First-principles data

- Cu diffusion along the coincidence interface of Ru(0001) with bcc Ta(110), matched at 6:5 surface cells, rotated by 19.5°, Ta strained by 0.2% and -1.8%: r2SCAN (remark: this method missed its lab check; an idealized interface; metastable, as the host can rebuild around the defect; may depend on the cell's width) migration barrier of the Cu interstitial or interstitialcy (along [01-10]) 1.17 eV